Calculated properties

Formula	Space group	Functional	Enthalpy of formation [eV atom⁻¹]
monoclinic ordered Sn0.4Si0.6	Cm, #8	r²SCAN+rVV10	0.1
tetragonal In3GaAl2Sb6	P-4m2, #115	PET-OMAD-S+D3(BJ) (machine-learned potential)	0.0